Computed values

According to DFT-LDA, As3Ga4Sb (P-4m2) (remark: doubtful: it includes the strain energy of another functional's geometry) has an E_f of -0.2 eV per atom. At the GGA-PBEsol level, Ir7Pb (Fm-3m) shows an E_f of 0.3 eV per atom. According to r2SCAN meta-GGA, CdCo6Cu2Si3 (Cmmm) (remark: doubtful: a missing or small moment may come from starting with too little spin, or none) has an E_f of -0.1 eV per atom. At the TPSS level, HfSeTe (I212121) (remark: doubtful: it includes the strain energy of another functional's geometry) shows an E_f of -0.7 eV per atom. According to PET-MAD-S 1.6 (machine-learned potential), TaN (P63mc) has an E_f of -0.9 eV per atom. In experiments on TaN (phase not stated), the formation enthalpy is -58.2 kcal/mol (298 K). According to r2SCAN meta-GGA, Co2In3Ni2 (R3m) (remark: doubtful: it includes the strain energy of another functional's geometry) has an E_f of 0.4 eV per atom. At the r2SCAN meta-GGA level, CCoIr2Mg (P4/mmm) shows an E_f of -0.1 eV per atom. At the GGA-PBEsol level, As4CaCdGe2 (P1) shows an E_f of -0.2 eV per atom. At the TM level, Cr2GeMnSe6 (R3) (remark: doubtful: it includes the strain energy of another functional's geometry) shows an E_f of -0.4 eV per atom. According to HSE06 hybrid DFT, AuBa4CuSb2 (P4/mmm) has an E_f of -0.9 eV per atom. At the PET-OMat-S (machine-learned potential) level, CuSn2V (P4/mmm) (remark: not the ground state) shows an E_f of 0.2 eV per atom. According to DFT-LDA, Ga3InN3Sb (P3m1) has an E_f of -0.4 eV per atom. According to SevenNet-0 (machine-learned potential), Mn3FeNi4 (I4/mmm) (remark: doubtful: it relaxed to a cell whose proportions differ from the given one's by over 8%) has an E_f of 0.0 eV per atom. According to rSCAN, Al2CuHf2Ni3 (P3m1) (remark: doubtful: it includes the strain energy of another functional's geometry) has an E_f of -0.6 eV per atom. At the r2SCAN meta-GGA level, Al3As2Sb (Immm) shows an E_f of -0.2 eV per atom. According to r2SCAN meta-GGA, BiO6Ru2Sc (C2/m) has an E_f of -1.4 eV per atom. According to r2SCAN-L, PtS4Sn (I41md) (remark: doubtful: it includes the strain energy of another functional's geometry) has an E_f of -0.2 eV per atom. At the r2SCAN+D3(BJ) level, Br8CdCu4Hg (Amm2) (remark: doubtful: it includes the strain energy of another functional's geometry) shows an E_f of -0.6 eV per atom. According to optB86b-vdW, Co2Fe3MnPt4 (Pmm2) (remark: doubtful: it includes the strain energy of another functional's geometry) has an E_f of -0.1 eV per atom. According to optB88-vdW, PdRhV2 (P4/mmm) (remark: doubtful: it includes the strain energy of another functional's geometry) has an E_f of -0.3 eV per atom. According to GGA-PBEsol, AlTa2W8 (C2/m) has an E_f of 0.0 eV per atom. According to SOGGA, MgNi2Ga (Pm-3m) has an E_f of -0.3 eV per atom. At the DFT-LDA level, CdRh7 (Fm-3m) (remark: doubtful: it includes the strain energy of another functional's geometry) shows an E_f of 0.1 eV per atom. At the r2SCAN meta-GGA level, AlAuSe2 (I-42d) shows an E_f of -0.6 eV per atom.